Computed values

HSE06 with spin–orbit coupling gives hole transport in alpha-magnesium bismuthide a Seebeck coefficient (1e+18 cm⁻³ doping, 900 K) of -76 μV/K, a Seebeck coefficient (1e+19 cm⁻³ doping, 900 K) of -74 μV/K, a Seebeck coefficient (1e+20 cm⁻³ doping, 900 K) of -60 μV/K and a Seebeck coefficient (1e+21 cm⁻³ doping, 900 K) of 58 μV/K.

HSE06 with spin–orbit coupling gives hole transport in monoclinic yttrium disilicate (space group P2₁/m, #11) (remark: The holes are so heavy that they may hop rather than move in bands, which the calculation assumes) a Seebeck coefficient (1e+18 cm⁻³ doping, 900 K) of 822 μV/K, a Seebeck coefficient (1e+19 cm⁻³ doping, 900 K) of 624 μV/K, a Seebeck coefficient (1e+20 cm⁻³ doping, 900 K) of 426 μV/K and a Seebeck coefficient (1e+21 cm⁻³ doping, 900 K) of 228 μV/K.

r²SCAN with spin–orbit coupling gives electrons in AgBiP2S6 (space group P-1) (remark: The undoped crystal's own electrons and holes change the coefficient by 10 μV/K or more up to 10¹⁸ per cm³ at 900 K, and the second set's often at heavier doping and lower temperature too. Those values hang on the gap, and on giving electrons and holes the same relaxation time. r2SCAN usually makes a gap too narrow. HSE06 gives these bands a gap of 1.56 eV) a Seebeck coefficient (1e+18 cm⁻³ doping, 900 K) of -542 μV/K, a Seebeck coefficient (1e+19 cm⁻³ doping, 900 K) of -398 μV/K, a Seebeck coefficient (1e+20 cm⁻³ doping, 900 K) of -211 μV/K and a Seebeck coefficient (1e+21 cm⁻³ doping, 900 K) of -58 μV/K.

r²SCAN with spin–orbit coupling predicts that electrons in Ba2HoSbO6 (space group Fm-3m) has a Seebeck coefficient (1e+18 cm⁻³ doping, 900 K) of -552 μV/K, a Seebeck coefficient (1e+19 cm⁻³ doping, 900 K) of -357 μV/K, a Seebeck coefficient (1e+20 cm⁻³ doping, 900 K) of -193 μV/K and a Seebeck coefficient (1e+21 cm⁻³ doping, 900 K) of -100 μV/K.

r²SCAN with spin–orbit coupling gives hole transport in orthorhombic dicopper tin trisulfide (space group Cmc2₁, #36) (remark: The undoped crystal's own electrons and holes change the coefficient by 10 μV/K or more up to 10¹⁹ per cm³ at 300 K, up to 10²⁰ at 600 K and up to 10²⁰ at 900 K, and the second set's often at heavier doping and lower temperature too. Those values, of which some even have their sign reversed, hang on the gap, and on giving electrons and holes the same relaxation time. r2SCAN usually makes a gap too narrow. HSE06 gives these bands a gap of 0.70 eV) a Seebeck coefficient (1e+18 cm⁻³ doping, 900 K) of -62 μV/K, a Seebeck coefficient (1e+19 cm⁻³ doping, 900 K) of -44 μV/K, a Seebeck coefficient (1e+20 cm⁻³ doping, 900 K) of 131 μV/K and a Seebeck coefficient (1e+21 cm⁻³ doping, 900 K) of 174 μV/K.

HSE06 with spin–orbit coupling gives hole transport in olivine-type CaYGaO₄ a Seebeck coefficient (1e+18 cm⁻³ doping, 900 K) of 827 μV/K, a Seebeck coefficient (1e+19 cm⁻³ doping, 900 K) of 629 μV/K, a Seebeck coefficient (1e+20 cm⁻³ doping, 900 K) of 430 μV/K and a Seebeck coefficient (1e+21 cm⁻³ doping, 900 K) of 233 μV/K.

r²SCAN with spin–orbit coupling predicts that hole transport in triclinic barium pyrovanadate (space group P1̄, #2) (remark: The holes are so heavy that they may hop rather than move in bands, which the calculation assumes) has a Seebeck coefficient (1e+18 cm⁻³ doping, 900 K) of 796 μV/K, a Seebeck coefficient (1e+19 cm⁻³ doping, 900 K) of 598 μV/K, a Seebeck coefficient (1e+20 cm⁻³ doping, 900 K) of 399 μV/K and a Seebeck coefficient (1e+21 cm⁻³ doping, 900 K) of 200 μV/K.

HSE06 with spin–orbit coupling predicts that holes in Ca2NF (space group Fd-3m) (remark: The holes are so heavy that they may hop rather than move in bands, which the calculation assumes) has a Seebeck coefficient (1e+18 cm⁻³ doping, 900 K) of 924 μV/K, a Seebeck coefficient (1e+19 cm⁻³ doping, 900 K) of 725 μV/K, a Seebeck coefficient (1e+20 cm⁻³ doping, 900 K) of 527 μV/K and a Seebeck coefficient (1e+21 cm⁻³ doping, 900 K) of 328 μV/K.

r²SCAN with spin–orbit coupling predicts that hole transport in zinc-blende beryllium telluride has a Seebeck coefficient (1e+18 cm⁻³ doping, 900 K) of 595 μV/K, a Seebeck coefficient (1e+19 cm⁻³ doping, 900 K) of 398 μV/K, a Seebeck coefficient (1e+20 cm⁻³ doping, 900 K) of 212 μV/K and a Seebeck coefficient (1e+21 cm⁻³ doping, 900 K) of 82 μV/K.

HSE06 with spin–orbit coupling gives hole transport in tetragonal magnesium orthotitanate (space group P4₁22, #91) a Seebeck coefficient (1e+18 cm⁻³ doping, 900 K) of 868 μV/K, a Seebeck coefficient (1e+19 cm⁻³ doping, 900 K) of 670 μV/K, a Seebeck coefficient (1e+20 cm⁻³ doping, 900 K) of 472 μV/K and a Seebeck coefficient (1e+21 cm⁻³ doping, 900 K) of 274 μV/K.

HSE06 with spin–orbit coupling predicts that conduction electrons in monoclinic RuPS (space group P2₁/c, #14) has a Seebeck coefficient (1e+18 cm⁻³ doping, 900 K) of -699 μV/K, a Seebeck coefficient (1e+19 cm⁻³ doping, 900 K) of -550 μV/K, a Seebeck coefficient (1e+20 cm⁻³ doping, 900 K) of -354 μV/K and a Seebeck coefficient (1e+21 cm⁻³ doping, 900 K) of -174 μV/K.

HSE06 with spin–orbit coupling gives hole transport in monoclinic Sr₂Ca(BO₃)₂ (space group C2/m, #12) a Seebeck coefficient (1e+18 cm⁻³ doping, 900 K) of 764 μV/K, a Seebeck coefficient (1e+19 cm⁻³ doping, 900 K) of 566 μV/K, a Seebeck coefficient (1e+20 cm⁻³ doping, 900 K) of 368 μV/K and a Seebeck coefficient (1e+21 cm⁻³ doping, 900 K) of 179 μV/K.